| compound | symmetry | case | functional | remark | harm. freq. [cm^-1] |
|---|---|---|---|---|---|
| H/Si(110) at 1 ML coverage (one H atop each surface Si) | - | band of the Si-H stretch of SiH bonded to three Si (the lower in wavenumber of 2 such; one mode per cell) at the reacting site after the step Si-H* + SiMe3(NMe2) → Si-SiMe3* + HNMe2, cell area 1.3 nm² | rev-vdW-DF2 | the product may have lower forms | 2099 |
| alpha-quartz SiO2 | P3221 | B on Si's site next to Mg on Si's site, charge 0, C1 symmetry, local vibrational mode: the 2nd highest of 4 | HSE06 at r²SCAN's lattice | its lab check passed, but had no case like this | 1361 |